Calculated properties

* interphase boundary between the (110) faces of bcc molybdenum and CsCl-structure RuSi, stacking from bottom to top, 11:6 coincidence cell, strain ≤ 1.8%, close-packed rows rotated by 9° from one crystal to the next: r2SCAN + Landauer transport (remark: this method missed its lab check on sharp joins of pure metals; an idealized interface) specific resistance (resistance × area) 3.93 fΩ m², average reflection probability R for electrons incident from the lower Mo side 85.4 %, mean electron reflection probability for incidence from the upper RuSi 52.9 %, Landauer conductance divided by cross-sectional area 0.1757 ×10¹⁵ S/m²
* germanium dangling bond back-bonded to three germanium atoms near the interface of GeO<sub>2</sub> with Ge(001), 1.5 Å into the Ge from interface 2, total charge +1, reaction: Ge-H + H in a bond of the channel → bare Ge + H2: HISS (remark: one path at one site in one model; the reactants have a lower arrangement; not checked against measurements) forward energy barrier 0.91 eV, reaction energy, ΔE 0.15 eV